DFT results

orthorhombic ordered Sn0.5Ge0.25Si0.25 [Fmm2] | GFN1-xTB (tight binding) (remark: doubtful: it relaxed to a cell whose proportions differ from the given one's by over 8%) | volume 28.2 Å³ per atom
tetragonal NbPd2Al [P4/mmm], P = 4 GPa | MACE-MPA-0 (machine-learned potential) | lowest optical phonon at the zone centre (negative if imaginary) 109.8 cm⁻¹